DFT results

We ran r²SCAN on an O atom (bonded to 2 In and 2 Ga; to 1 In and 2 Ga without the defect; 3.89 Å from the defect) at interstitial H (charge -1; as a hydroxyl; nearest metals In at 2.6 Å, Ga at 2.6 Å, Ga at 2.8 Å, In at 2.8 Å and In at 3.1 Å) in amorphous In-Ga-Zn oxide (In:Ga:Zn = 10:1:1) (remark: not checked against measurements; a learned potential made the glass; it may ionize in a larger cell; metals trap two of the electrons, and in HSE06 such forms are almost never as stable as charge +1; includes a lasting rearrangement of the glass; without the cell's charged background, about 0.2 eV higher per unit of positive charge; with the core hole its sign may differ) and found that its initial-state O 1s binding-energy shift (relative to its element's mean in the defect-free film) is 0.25 eV and its initial-state O 1s binding-energy shift (relative to the same atom without the defect) is 0.25 eV. We ran r²SCAN on an O atom (bonded to 3 In; 1.53 Å from the defect) at interstitial H (charge -1; as a hydroxyl; nearest metals In at 2.5 Å, In at 2.6 Å, In at 2.6 Å, In at 2.7 Å and In at 3.0 Å) in a-InZnO (In:Zn = 5:1) (remark: not checked against measurements; a learned potential made the glass; it may ionize in a larger cell; metals trap two of the electrons, and in HSE06 such forms are almost never as stable as charge +1; includes a lasting rearrangement of the glass; without the cell's charged background, about 0.2 eV higher per unit of positive charge; with the core hole its sign may differ) and found that its initial-state O 1s binding-energy shift (relative to its element's mean in the defect-free film) is -0.50 eV and its initial-state O 1s binding-energy shift (relative to the same atom without the defect) is 0.15 eV. When an O atom (bonded to 1 In, 1 Ga and 2 Zn; 3.89 Å from the defect) at interstitial H (charge -1; as H on metal; nearest metals Ga at 1.6 Å, Ga at 3.3 Å, Zn at 3.5 Å, Zn at 3.5 Å and Ga at 3.6 Å) in low-density a-InGaZnO4 model with ρ = 4.75 g·cm⁻³ is calculated with r²SCAN (remark: not checked against measurements; a learned potential made the glass; usually not the lowest form at this charge; includes a lasting rearrangement of the glass; without the cell's charged background, about 0.2 eV higher per unit of positive charge; with the core hole its sign may differ), the initial-state O 1s binding-energy shift (relative to its element's mean in the defect-free film) is 0.60 eV and the initial-state O 1s binding-energy shift (relative to the same atom without the defect) is -0.11 eV. When an O atom (bonded to 3 Ga; 2.87 Å from the defect) at an O vacancy (charge 0; the missing O was bonded to 2 Ga and 2 Zn; nearest metals Ga at 1.5 Å, Ga at 1.7 Å, Zn at 2.5 Å, Zn at 2.6 Å and Ga at 3.3 Å) in amorphous Ga-Zn oxide (Ga:Zn = 5:1) is calculated with r²SCAN (remark: not checked against measurements; a learned potential made the glass; with the core hole its sign may differ), the initial-state O 1s binding-energy shift (relative to its element's mean in the defect-free film) is 0.35 eV and the initial-state O 1s binding-energy shift (relative to the same atom without the defect) is 0.01 eV. We ran r²SCAN on an O atom (of a hydroxyl; neighbours Ga at 1.94 Å (which has 5 O), In at 2.26 Å (7 O); H at 0.975 Å; 0.97 Å from the defect) at interstitial H (charge -1; as a hydroxyl; nearest metals Ga at 2.4 Å, In at 2.6 Å, Zn at 2.7 Å, In at 2.7 Å and In at 2.9 Å) in amorphous InGaZnO_x (In/Ga/Zn molar ratio 3/1/2) (remark: not checked against measurements; a learned potential made the glass; metals trap two of the electrons, and in HSE06 such forms are almost never as stable as charge +1; includes a lasting rearrangement of the glass; without the cell's charged background, about 0.2 eV higher per unit of positive charge; with the core hole its sign may differ) and found that its initial-state O 1s binding-energy shift (relative to its element's mean in the defect-free film) is 0.59 eV and its initial-state O 1s binding-energy shift (relative to the same atom without the defect) is 0.96 eV. When an O atom (bonded to 1 In and 3 Zn; 2.69 Å from the defect) at interstitial H (charge -1; as H on metal; nearest metals In at 1.8 Å, In at 2.0 Å, In at 2.9 Å, Zn at 3.0 Å and Zn at 3.0 Å) in amorphous InGaZnO_x (In/Ga/Zn molar ratio 1/1/2) is calculated with r²SCAN (remark: not checked against measurements; a learned potential made the glass; usually not the lowest form at this charge; includes a lasting rearrangement of the glass; without the cell's charged background, about 0.2 eV higher per unit of positive charge; with the core hole its sign may differ), the initial-state O 1s binding-energy shift (relative to its element's mean in the defect-free film) is -0.35 eV and the initial-state O 1s binding-energy shift (relative to the same atom without the defect) is -0.06 eV. When an O atom (bonded to 2 In and 2 Zn; 3.63 Å from the defect) (the higher in shift of 2 such) at an O vacancy (charge 0; the missing O was bonded to 2 In and 2 Zn; nearest metals Zn at 1.7 Å, In at 1.8 Å, In at 2.0 Å, Zn at 2.4 Å and Zn at 3.1 Å) in amorphous InGaZnO_x (In/Ga/Zn molar ratio 5/1/6) is calculated with r²SCAN (remark: not checked against measurements; a learned potential made the glass; with the core hole its sign may differ), the initial-state O 1s binding-energy shift (relative to its element's mean in the defect-free film) is 0.66 eV and the initial-state O 1s binding-energy shift (relative to the same atom without the defect) is 0.00 eV. We ran r²SCAN on an O atom (bonded to 2 Ga and 1 Zn; 3.36 Å from the defect) at interstitial H (charge +1; as a hydroxyl; nearest metals Zn at 2.2 Å, Zn at 2.4 Å, Ga at 2.4 Å, Zn at 2.5 Å and Zn at 2.5 Å) in amorphous InGaZnO_x (In/Ga/Zn molar ratio 1/3/2) (remark: not checked against measurements; a learned potential made the glass; without the cell's charged background, about 0.2 eV higher per unit of positive charge; with the core hole its sign may differ) and found that its initial-state O 1s binding-energy shift (relative to its element's mean in the defect-free film) is 0.42 eV and its initial-state O 1s binding-energy shift (relative to the same atom without the defect) is 0.00 eV. When an O atom (bonded to 3 In; 3.64 Å from the defect) at an O vacancy (charge 0; the missing O was bonded to 3 In and 1 Ga; nearest metals In at 1.9 Å, In at 2.2 Å, In at 2.5 Å, Ga at 3.1 Å and Ga at 3.5 Å) in a-InGaO (In:Ga = 3:1) is calculated with r²SCAN (remark: not checked against measurements; a learned potential made the glass; it may ionize in a larger cell; includes a lasting rearrangement of the glass; with the core hole its sign may differ), the initial-state O 1s binding-energy shift (relative to its element's mean in the defect-free film) is -0.14 eV and the initial-state O 1s binding-energy shift (relative to the same atom without the defect) is -0.21 eV. We ran r²SCAN on an O atom (bonded to 1 Ga and 3 Zn; 3.22 Å from the defect) at an O vacancy holding two H (charge +2; as one H on metal and a hydroxyl; the missing O was bonded to 4 Zn; nearest metals Zn at 2.1 Å, Zn at 2.2 Å, Zn at 2.3 Å, Zn at 2.8 Å and Zn at 3.7 Å) in a-GaZnO (Ga:Zn = 1:5) (remark: not checked against measurements; a learned potential made the glass; without the cell's charged background, about 0.2 eV higher per unit of positive charge; with the core hole its sign may differ) and found that its initial-state O 1s binding-energy shift (relative to its element's mean in the defect-free film) is -0.10 eV and its initial-state O 1s binding-energy shift (relative to the same atom without the defect) is -0.49 eV. We ran r²SCAN on an O atom (bonded to 2 In and 1 Ga; 3.94 Å from the defect) at interstitial H (charge +1; as a hydroxyl; nearest metals Ga at 2.4 Å, In at 2.5 Å, Ga at 2.6 Å, In at 2.7 Å and Ga at 2.8 Å) in a-InGaO (In:Ga = 1:2) (remark: not checked against measurements; a learned potential made the glass; without the cell's charged background, about 0.2 eV higher per unit of positive charge; with the core hole its sign may differ) and found that its initial-state O 1s binding-energy shift (relative to its element's mean in the defect-free film) is -0.10 eV and its initial-state O 1s binding-energy shift (relative to the same atom without the defect) is 0.08 eV. When an O atom (bonded to 2 In and 2 Zn; 3.81 Å from the defect) at an O vacancy (charge +2; the missing O was bonded to 2 In and 2 Zn; nearest metals Zn at 1.8 Å, Zn at 2.4 Å, In at 2.6 Å, Zn at 2.6 Å and In at 2.7 Å) in a-InZnO (In:Zn = 1:3) is calculated with r²SCAN (remark: not checked against measurements; a learned potential made the glass; without the cell's charged background, about 0.2 eV higher per unit of positive charge; with the core hole its sign may differ), the initial-state O 1s binding-energy shift (relative to its element's mean in the defect-free film) is -0.09 eV and the initial-state O 1s binding-energy shift (relative to the same atom without the defect) is 0.00 eV. We ran r²SCAN on an O atom (of a hydroxyl; neighbours Ga at 1.95 Å (which has 5 O), In at 2.09 Å (6 O), In at 2.49 Å (6 O); H at 0.971 Å; 0.97 Å from the defect) at interstitial H (charge +1; as a hydroxyl; nearest metals Ga at 2.5 Å, Ga at 2.6 Å, In at 2.7 Å, In at 3.0 Å and In at 3.0 Å) in amorphous In-Ga oxide (In:Ga = 1:1) (remark: not checked against measurements; a learned potential made the glass; without the cell's charged background, about 0.2 eV higher per unit of positive charge; with the core hole its sign may differ) and found that its initial-state O 1s binding-energy shift (relative to its element's mean in the defect-free film) is 0.94 eV and its initial-state O 1s binding-energy shift (relative to the same atom without the defect) is 1.91 eV. When an O atom (bonded to 4 Zn; 3.17 Å from the defect) at an O vacancy holding one H (charge +1; as H on metal; the missing O was bonded to 1 In, 1 Ga and 2 Zn; nearest metals Ga at 1.9 Å, Zn at 2.0 Å, Zn at 2.4 Å, In at 2.8 Å and Zn at 3.6 Å) in amorphous InGaZnO_x (In/Ga/Zn molar ratio 1/3/6) is calculated with r²SCAN (remark: not checked against measurements; a learned potential made the glass; without the cell's charged background, about 0.2 eV higher per unit of positive charge; with the core hole its sign may differ), the initial-state O 1s binding-energy shift (relative to its element's mean in the defect-free film) is 0.15 eV and the initial-state O 1s binding-energy shift (relative to the same atom without the defect) is 0.18 eV. We ran r²SCAN on an O atom (bonded to 4 In; to 3 In without the defect; 2.63 Å from the defect) at an O vacancy holding two H (charge 0; as two H on metals; the missing O was bonded to 4 In; nearest metals In at 2.1 Å, In at 2.2 Å, In at 2.7 Å, In at 3.0 Å and In at 3.5 Å) in a-InZnO (In:Zn = 2:1) (remark: not checked against measurements; a learned potential made the glass; the structure isn't a minimum in HSE06; with the core hole its sign may differ) and found that its initial-state O 1s binding-energy shift (relative to its element's mean in the defect-free film) is -0.06 eV and its initial-state O 1s binding-energy shift (relative to the same atom without the defect) is 0.13 eV. When an O atom (of a hydroxyl; neighbours Zn at 2.07 Å (which has 5 O), Zn at 2.24 Å (4 O), In at 2.27 Å (6 O); H at 0.982 Å; 0.98 Å from the defect) at interstitial H (charge -1; as a hydroxyl; nearest metals Zn at 2.3 Å, Zn at 2.4 Å, Ga at 2.5 Å, Ga at 2.6 Å and In at 2.6 Å) in amorphous InGaZnO_x (In/Ga/Zn molar ratio 3/1/1) is calculated with r²SCAN (remark: not checked against measurements; a learned potential made the glass; it may ionize in a larger cell; metals trap two of the electrons, and in HSE06 such forms are almost never as stable as charge +1; without the cell's charged background, about 0.2 eV higher per unit of positive charge; with the core hole its sign may differ), the initial-state O 1s binding-energy shift (relative to its element's mean in the defect-free film) is 0.82 eV and the initial-state O 1s binding-energy shift (relative to the same atom without the defect) is 1.11 eV.